First-principles data

Task: estimate the DFT-r2SCAN result for Sm3InN (No. 221).
Answer: shear modulus 62 GPa and Young's modulus 150 GPa

Task: estimate the r2SCAN+rVV10 result for Bi25O38 (No. 1).
Answer: shear modulus 31 GPa and Young's modulus 77 GPa

Task: estimate the r2SCAN+U result for V5O12 (No. 14).
Answer: shear modulus 34 GPa and Young's modulus 83 GPa

Q: What does DFT-r2SCAN give for HfFeSi2 (No. 71)?
A: The shear modulus is 114 GPa and the Young's modulus is 273 GPa.

Q: What does DFT-r2SCAN give for Hf3Ni4Ge4 (No. 71)?
A: The shear modulus is 97 GPa and the Young's modulus is 245 GPa.

Q: What does DFT-r2SCAN give for LaInS3 (No. 62)?
A: The shear modulus is 39 GPa and the Young's modulus is 100 GPa.

Q: What does DFT-r2SCAN give for strontium tetraborate (No. 31)?
A: The shear modulus is 131 GPa and the Young's modulus is 310 GPa.

Q: What does r2SCAN+rVV10 give for YNiGa3Ge (No. 107)?
A: The shear modulus is 47 GPa and the Young's modulus is 121 GPa.

Task: estimate the r2SCAN+rVV10 result for Lu2MgTe4 (P2/m).
Answer: shear modulus 27 GPa and Young's modulus 68 GPa

Q: What does r2SCAN+rVV10 give for In3GaSnSb2Te (No. 8)?
A: The shear modulus is 22 GPa and the Young's modulus is 56 GPa.

Q: What does DFT-r2SCAN give for MnBO3 (No. 15)?
A: The shear modulus is 75 GPa and the Young's modulus is 196 GPa.

Q: What does DFT-r2SCAN give for Heusler LuAu2In?
A: The shear modulus is 26 GPa and the Young's modulus is 71 GPa.

Q: What does DFT-r2SCAN give for KLa4Se5 (No. 12)?
A: The shear modulus is 32 GPa and the Young's modulus is 81 GPa.

Q: What does DFT-PBEsol give for Nb3Cu2 (No. 139)?
A: The shear modulus is 62 GPa and the Young's modulus is 167 GPa.

Task: estimate the DFT-r2SCAN result for U2Ir3Ga (No. 194).
Answer: shear modulus 74 GPa and Young's modulus 197 GPa

Q: What does DFT-r2SCAN give for SrZr7Ta8C16 (No. 2)?
A: The shear modulus is 197 GPa and the Young's modulus is 473 GPa.